Q: What does HSE06 ΔSCF give for an O atom (bonded to 3 Al at 1.79 to 1.91 Å; 2.5 Å from the defect's centre; 2.8 Å into the amorphous Al2O3 from the interface) at an O vacancy (charge 0; 3.1 Å into the amorphous Al2O3 from the interface) in a stack of amorphous HfO₂/amorphous Al₂O₃ heterostructure (remark: atoms' shifts narrowly missed their lab check; one small model of the interface)?
A: The oxygen 1s binding energy minus its average over the interior of the amorphous Al₂O₃ lacking the defect is -0.13 eV.

Q: What does r2SCAN ΔSCF on HSE06 geometries give for an O atom (bonded to 2 Si at 1.59 to 1.61 Å with an angle of 138°; 4.2 Å from the defect's centre; 3.0 Å into the amorphous SiO2 from the interface at the Si face (0001) of 4H-SiC) at interstitial H (charge +1; 1.4 Å into the amorphous SiO2 from the interface at the Si face (0001) of 4H-SiC) in a stack of nitrided SiO2 on the polar faces of 4H-SiC (remark: atoms' shifts narrowly missed their lab check; one small model of the interface)?
A: The O 1s core-level shift (CLS) referenced to the same atom in the defect-free cell is 0.40 eV.

Task: estimate the HSE06 ΔSCF on r2SCAN geometries result for Mg on Sc's site next to a vacancy of O in cubic Sc2O3 (Ia-3) (charge +1, on the Sc site with 6 O at 2.08 to 2.16 Å, atom: O with 3 Sc at 2.06 to 2.14 Å and 1 Mg at 2.11 Å, 2.1 Å from the defect) (remark: such values missed their lab check).
Answer: ΔE_B(O 1s) relative to the perfect crystal 0.18 eV

Q: What does r2SCAN ΔSCF on HSE06 geometries give for an O atom (bonded to 3 In at 2.04 to 2.30 Å; 3.7 Å from the defect's centre; 4.1 Å into the amorphous In2O3 from the interface) at an O vacancy with 2 N in place of 2 O beside it (charge +3; spin moment 1 μB; 1.0 Å into the amorphous In2O3 from the interface) in a stack of amorphous HfO₂/amorphous In₂O₃ heterostructure (remark: atoms' shifts narrowly missed their lab check; one small model of the interface; the mean of any spin-split line; includes a wider rearrangement of the stack; an unsure alignment; atoms move off their sites; the defect has rebonded away from its first site)?
A: The O 1s core-level shift (CLS) referenced to the same atom in the defect-free cell is 0.31 eV.

Task: estimate the PBEsol ΔSCF on r2SCAN geometries result for Ca_Ga–Sn_Ga in monoclinic gallium oxide (charge 0, on the Ga site with 6 O at 1.94 to 2.07 Å, atom: O with 2 Ga at 1.87 to 2.07 Å, 1 Sn at 2.07 Å and 1 Ca at 2.30 Å, 2.1 Å from the defect) (remark: such values missed their lab check).
Answer: oxygen 1s core-electron binding energy minus its value at the same site in the defect-free lattice -0.03 eV and O 1s core-level shift with respect to the site-averaged pristine bulk value 0.08 eV

Task: estimate the HSE06 ΔSCF on r2SCAN geometries result for Nb_Hf–Oᵢ in monoclinic hafnium oxide (P2₁/c) (charge -1, atom: O with 1 Nb at 2.00 Å, 2 Hf at 2.17 to 2.23 Å and 5 O at 2.28 to 2.57 Å, part of the defect) (remark: such values missed their lab check).
Answer: O 1s core-level shift with respect to the site-averaged pristine bulk value -0.97 eV

Task: estimate the HSE06 ΔSCF result for an O atom (bonded to 4 Hf at 2.11 to 2.33 Å; 1.9 Å into the amorphous HfO2 from the SiO2/HfO2 interface nearest the channel's upper face) in a stack of HfO₂/SiO₂ on s-Si₀.₅Ge₀.₅(001) (pseudomorphic to Si) (remark: atoms' shifts narrowly missed their lab check; one small model of the interface; the alloy is an ordered stand-in; includes this model's interface dipole).
Answer: O 1s core-level shift relative to the mean binding energy inside the amorphous SiO₂ on the channel's top face -1.19 eV

Q: What does r2SCAN ΔSCF on HSE06 geometries give for an O atom (bonded to 4 Hf at 2.08 to 2.25 Å; 2.6 Å from the defect's centre; 5.1 Å into the monoclinic HfO2 from the interface) at an O vacancy (charge -2; 5.9 Å into the monoclinic HfO2 from the interface) in a stack of monoclinic HfO2(001) on amorphous SiO2 (remark: atoms' shifts narrowly missed their lab check; one small model of the interface)?
A: The O 1s core-level shift (CLS) referenced to the same atom in the defect-free cell is -0.35 eV.

Task: estimate the LAK ΔSCF on r2SCAN geometries result for an O atom (neighbours Zn at 1.92 Å (which has 3 O), Zn at 1.98 Å (4 O), In at 2.15 Å (6 O); 2.23 Å from the defect) at an O vacancy with one H 3.9 Å away (charge -1; as H on metal; the missing O was bonded to 1 In and 3 Zn; the metals nearest to the vacant site are Zn at 1.5 Å, Zn at 1.7 Å, Zn at 1.8 Å, Zn at 2.6 Å and Zn at 2.9 Å) in amorphous InZnO_x (In/Zn = 1/3) (remark: not checked against measurements; a learned potential made the glass; metals trap two of the electrons, and in HSE06 such forms are almost never as stable as charge +1; without the cell's charged background, about 0.2 eV higher per unit of positive charge).
Answer: O 1s binding energy relative to the average for oxygen in the defect-free film -0.74 eV

Q: What does r2SCAN ΔSCF give for an O atom (of a hydroxyl; neighbours Ga at 1.90 Å (which has 4 O), Zn at 1.98 Å (4 O), Zn at 2.46 Å (3 O); H at 0.987 Å; 0.99 Å from the defect) at interstitial H (charge -1; as a hydroxyl; nearest metals Ga at 2.4 Å, Zn at 2.5 Å, Zn at 2.6 Å, Zn at 2.6 Å and Ga at 2.7 Å) in amorphous GaZnO_x (Ga/Zn = 2/1) (remark: a learned potential made the glass; metals trap two of the electrons; includes a lasting rearrangement of the glass; without the cell's charged background, about 0.2 eV higher per unit of positive charge)?
A: The O 1s binding energy relative to the average for oxygen in the defect-free film is 1.35 eV.

Q: What does LAK ΔSCF on r2SCAN geometries give for an O atom (neighbours Ga at 1.87 Å (which has 4 O), Zn at 2.00 Å (4 O), In at 2.04 Å (4 O); 2.48 Å from the defect) at an O vacancy (charge +2; the missing O was bonded to 1 In, 1 Ga and 1 Zn; nearest metals In at 2.2 Å, Ga at 2.3 Å, Zn at 2.4 Å, Zn at 3.2 Å and Zn at 3.3 Å) in amorphous oxide with a metal composition of In:Ga:Zn = 1:1:2 (remark: not checked against measurements; a learned potential made the glass; without the cell's charged background, about 0.2 eV higher per unit of positive charge)?
A: The O 1s binding energy relative to the average for oxygen in the defect-free film is 0.39 eV.

Task: estimate the HSE06 ΔSCF result for an O atom (bonded to 2 Si at 1.64 to 1.65 Å with an angle of 157°; 3.5 Å from the defect's centre; 1.8 Å into the amorphous SiO2 from the interface) at a Ge dangling bond (backed by two Ge and one Si) (charge 0; spin moment 1 μB; 0.5 Å into the Si0.25Ge0.75 from the interface) in a stack of SiO₂ on unstrained Si₀.₂₅Ge₀.₇₅(001) (remark: atoms' shifts narrowly missed their lab check; one small model of the interface; the alloy is an ordered stand-in; the mean of any spin-split line).
Answer: oxygen 1s binding energy minus its average over the interior of the amorphous SiO₂ lacking the defect -0.50 eV

Q: What does HSE06 ΔSCF on r2SCAN geometries give for Ge_Zr–Sc_Zr in monoclinic zirconia (P2₁/c) (charge -1, atom: O with 1 Ge at 1.91 Å, 2 Zr at 2.22 to 2.26 Å and 1 Sc at 2.67 Å, 1.9 Å from the defect) (remark: such values missed their lab check)?
A: The oxygen 1s core-electron binding energy minus its value at the same site in the defect-free lattice is -0.20 eV and the O 1s core-level shift with respect to the site-averaged pristine bulk value is 0.05 eV.

Q: What does LAK ΔSCF on r2SCAN geometries give for an O atom (neighbours Ga at 1.84 Å (which has 4 O), Zn at 1.92 Å (4 O), Zn at 2.15 Å (4 O), Zn at 2.32 Å (4 O); 2.53 Å from the defect) at an O vacancy holding one H (charge +1; as H on metal; the missing O was bonded to 4 Zn; nearest metals Zn at 1.7 Å, Zn at 2.0 Å, Zn at 2.2 Å, Zn at 2.7 Å and Zn at 3.2 Å) in amorphous GaZnO_x (Ga/Zn = 1/2) (remark: not checked against measurements; a learned potential made the glass; without the cell's charged background, about 0.2 eV higher per unit of positive charge)?
A: The O 1s binding energy relative to the average for oxygen in the defect-free film is -0.17 eV.

Q: What does r2SCAN ΔSCF give for an O atom (neighbours Zn at 1.96 Å (which has 4 O), In at 2.15 Å (5 O), In at 2.15 Å (4 O), Zn at 2.21 Å (5 O); 2.2 Å from the defect) at an O vacancy (charge +2; the missing O was bonded to 1 In and 3 Zn; nearest metals Zn at 2.0 Å, Zn at 2.1 Å, Zn at 2.5 Å, In at 2.8 Å and In at 2.9 Å) in amorphous InZnO_x (In/Zn = 1/2) (remark: not checked against measurements; a learned potential made the glass; includes a lasting rearrangement of the glass; without the cell's charged background, about 0.2 eV higher per unit of positive charge)?
A: The O 1s binding energy relative to the average for oxygen in the defect-free film is 0.41 eV.

Task: estimate the HSE06 ΔSCF on r2SCAN+rVV10 geometries result for an O atom (bonded to S and Zn of the surface; O-surface S 1.65 Å, O-surface Zn 1.99 Å) of reacted O3 (split into 3 × O (on S and Zn)) on bare zinc-blende ZnS(110) (at a coverage of 0.82/nm²) (remark: not checked against measurements; other products may be lower).
Answer: O 1s core-electron binding energy shift (ΔCEBE) relative to O bound to O in an isolated O₃ molecule -5.27 eV

Q: What does LAK ΔSCF on r2SCAN geometries give for an O atom (bonded to 2 Hf at 2.06 to 2.33 Å and 3 Ti at 2.22 to 2.36 Å; 1.4 Å outside the electrode's outer plane) in a stack of TiN(111)/a-HfO₂/TiN(111) (+5.2 O/nm²) (remark: atoms' shifts narrowly missed their lab check; one small model of the interface; the stack has a lower, rebuilt form; the shift's zero is unsure by a few tenths of an eV)?
A: The ΔBE(O 1s) vs. the mean in amorphous HfO₂ at 3–5.5 Å from the metal is 0.14 eV.

Q: What does r2SCAN ΔSCF give for an O atom (bonded to 1 Al at 1.90 Å and 2 Hf at 2.00 to 2.12 Å; 2.7 Å from the defect's centre; 1.9 Å into the monoclinic HfO2(001) from the electrode's outer plane) at a Ti vacancy (in the electrode's outer plane) in a stack of metal-insulator-metal stack (monoclinic HfO₂(001), Ti₃AlC(001) electrodes) (remark: atoms' shifts narrowly missed their lab check; one small model of the interface; atoms move off their sites; the stack's own moments are left out)?
A: The O 1s core-level shift (CLS) referenced to the same atom in the defect-free cell is 0.29 eV.

Q: What does HSE06 ΔSCF on r2SCAN geometries give for an O atom (of a hydroxyl; neighbours Zn at 1.99 Å (which has 4 O), In at 2.15 Å (5 O), Zn at 2.32 Å (5 O); H at 0.987 Å; 0.99 Å from the defect) at interstitial H (charge +1; as a hydroxyl; nearest metals Zn at 2.3 Å, Zn at 2.4 Å, In at 2.7 Å, Zn at 2.9 Å and In at 2.9 Å) in amorphous InZnO_x (In/Zn = 2/1) (remark: a learned potential made the glass; without the cell's charged background, about 0.2 eV higher per unit of positive charge)?
A: The O 1s binding energy relative to the average for oxygen in the defect-free film is 1.82 eV.

Q: What does PBEsol ΔSCF on r2SCAN geometries give for Be on In's site next to O on P's site in zinc-blende InP (F-43m) (charge +2, atom: O with 1 Be at 1.50 Å and 1 P at 1.61 Å, part of the defect) (remark: such values missed their lab check; one k-point can split like atoms by about 0.3 eV)?
A: The O 1s core-level binding energy shift relative to substitutional O on the P site in charge state +1 is 0.79 eV.

Task: estimate the HSE06 ΔSCF on r2SCAN geometries result for the O atom (of those within 4 Å) whose 1s level changes most at an O vacancy (charge +2) in amorphous In₂O₃ (remark: not checked against measurements; a learned potential made the glass; without the cell's charged background, about 0.2 eV higher per unit of positive charge; some sites aren't minima in HSE06; some sites include a lasting rearrangement of the glass).
Answer: ΔE_B(O 1s) relative to the O average in the defect-free film (mean of 29 sites) 0.34 eV, O 1s BE shift vs. the defect-free film's O mean (lowest of 29 sites) -0.57 eV, highest O 1s core-level shift among 29 sites, relative to the mean O 1s binding energy of the defect-free film 1.27 eV, mean O 1s core-level binding-energy shift over the 17 sites bonded to 3 In (relative to the O mean in the defect-free film) 0.19 eV and mean O 1s core-level binding-energy shift over the 11 sites bonded to 4 In (relative to the O mean in the defect-free film) 0.58 eV

Task: estimate the LAK ΔSCF on r2SCAN geometries result for an O atom (bonded to 1 Hf at 1.98 Å and 3 Ta at 2.06 to 2.49 Å; 1.1 Å from the defect's centre; 1.2 Å outside the electrode's outer plane) at an N vacancy (0.3 Å outside the electrode's outer plane) in a stack of TaN(001)/a-HfO₂/TaN(001) (+4.8 O/nm²) (remark: atoms' shifts narrowly missed their lab check; one small model of the interface; the stack has a lower, rebuilt form; includes a wider rearrangement of the stack; atoms move off their sites).
Answer: O 1s core-level shift (CLS) referenced to the same atom in the defect-free cell 0.84 eV

Q: What does HSE06 ΔSCF on r2SCAN geometries give for Cl_O–Hᵢ in cuprite cuprous oxide (charge -2, atom: O with 5 Cu at 1.86 to 2.34 Å, part of the defect) (remark: such values missed their lab check)?
A: The ΔE_B(O 1s) relative to the perfect crystal is -2.78 eV.

Task: estimate the HSE06 ΔSCF result for an O atom (bonded to 3 Al at 1.80 to 1.90 Å; 1.9 Å from the defect's centre; 3.8 Å into the amorphous Al2O3 from the interface) at an O vacancy (charge +2; 5.1 Å into the amorphous Al2O3 from the interface) in a stack of amorphous Al₂O₃/amorphous InGaZn₄O₇ heterostructure (remark: atoms' shifts narrowly missed their lab check; one small model of the interface; includes a wider rearrangement of the stack).
Answer: oxygen 1s binding energy minus its average over the interior of the amorphous Al₂O₃ lacking the defect 2.07 eV

Task: estimate the PBEsol ΔSCF on HSE06 geometries result for an O atom (bonded to 3 Al at 1.73 to 1.86 Å; 3.0 Å from the defect's centre; 2.9 Å into the amorphous Al2O3 from the interface at the Ga face (0001) of GaN) at an O vacancy with added H (charge +1; 0.7 Å into the amorphous Al2O3 from the interface at the Ga face (0001) of GaN) in a stack of GaN(0001) with an overlayer of Al₂O₃ (remark: atoms' shifts narrowly missed their lab check; one small model of the interface; the glass has partly ordered).
Answer: O 1s core-level shift (CLS) referenced to the same atom in the defect-free cell 0.54 eV, initial-state O 1s binding energy shift relative to the same atom in the defect-free structure 0.57 eV and final-state relaxation contribution to the O 1s BE shift vs. the same atom with no defect -0.03 eV

Task: estimate the r2SCAN ΔSCF result for an O atom (neighbours Ga at 1.84 Å (which has 4 O), Ga at 1.93 Å (5 O), Zn at 1.97 Å (4 O)) in amorphous GaZnO_x (Ga/Zn = 5/1) (undefected host, quenched structure no. 4) (remark: not checked against measurements; a learned potential made the glass).
Answer: O 1s binding energy relative to the average for oxygen in the defect-free film -0.33 eV

Task: estimate the HSE06 ΔSCF on r2SCAN geometries result for an O atom (neighbours Ga at 1.91 Å (which has 5 O), Zn at 1.93 Å (4 O), Zn at 2.05 Å (4 O), Zn at 2.08 Å (4 O); 2.76 Å from the defect) at interstitial H (charge -1; as H on metal; nearest metals Zn at 1.6 Å, Ga at 2.6 Å, Zn at 2.7 Å, Zn at 3.0 Å and Ga at 3.0 Å) in amorphous Ga-Zn oxide (Ga:Zn = 1:5) (remark: not checked against measurements; a learned potential made the glass; usually not the lowest form at this charge; includes a lasting rearrangement of the glass; without the cell's charged background, about 0.2 eV higher per unit of positive charge).
Answer: O 1s binding energy relative to the average for oxygen in the defect-free film 0.18 eV

Q: What does HSE06 ΔSCF give for an O atom (bonded to 2 Si at 1.65 to 1.68 Å with an angle of 137°; 2.9 Å from the defect's centre; 0.5 Å into the Si from the interface) at a Si vacancy (charge 0; 2.1 Å into the Si from the interface) in a stack of SiO2 on Si(001) under 1.5% biaxial compression (remark: atoms' shifts narrowly missed their lab check; one small model of the interface)?
A: The O 1s core-level shift (CLS) referenced to the same atom in the defect-free cell is -0.22 eV.

Task: estimate the PBEsol ΔSCF on r2SCAN+rVV10 geometries result for an O atom (bonded to C and Si; one of 2 alike) of intact adsorbed SiPh(OMe)3 on bare Cu(111) (coverage 0.67 per nm²) (remark: not checked against measurements; the hole is probably overscreened in this small cell; a charge-transfer final state, so the main line may lie higher).
Answer: core-level O 1s binding-energy shift (relative to O bonded to C and Si in gaseous SiPh(OMe)3, after adding the adsorbate-free surface's work function) 0.15 eV

Q: What does LAK ΔSCF on r2SCAN geometries give for an O atom (neighbours Ga at 1.88 Å (which has 4 O), Ga at 1.90 Å (5 O), In at 2.41 Å (6 O), In at 2.43 Å (5 O); 2.47 Å from the defect) at interstitial H (charge -1; as H on metal; nearest metals In at 1.8 Å, Ga at 1.9 Å, Ga at 2.3 Å, In at 2.6 Å and Ga at 3.7 Å) in amorphous oxide with a metal composition of In:Ga:Zn = 3:2:1 (remark: not checked against measurements; a learned potential made the glass; usually not the lowest form at this charge; includes a lasting rearrangement of the glass; without the cell's charged background, about 0.2 eV higher per unit of positive charge)?
A: The O 1s binding energy relative to the average for oxygen in the defect-free film is 0.18 eV.

Q: What does r2SCAN ΔSCF on HSE06 geometries give for an O atom (bonded to 3 Zr at 2.00 to 2.10 Å; 2.5 Å from the defect's centre; 1.5 Å into the amorphous ZrO2 from the interface) at an O vacancy (charge 0; 1.9 Å into the amorphous ZrO2 from the interface) in a stack of amorphous ZrO₂/amorphous Al₂O₃ heterostructure (remark: atoms' shifts narrowly missed their lab check; one small model of the interface)?
A: The O 1s core-level shift (CLS) referenced to the same atom in the defect-free cell is -0.07 eV.

Task: estimate the r2SCAN ΔSCF result for an O atom (bonded to 1 Si at 1.58 Å and 1 Al at 1.74 Å with an angle of 142°; bonded to the added Al; 3.6 Å into the amorphous SiO2 from the electrode's outer plane) at Al on Si's site (3.0 Å into the amorphous SiO2 from the electrode's outer plane) in a stack of W(110)/a-SiO₂/W(110) stack with 1.8 extra O atoms per nm² (remark: atoms' shifts narrowly missed their lab check; one small model of the interface; the stack has a lower, rebuilt form; includes a wider rearrangement of the stack).
Answer: O 1s core-level shift (CLS) referenced to the same atom in the defect-free cell -1.08 eV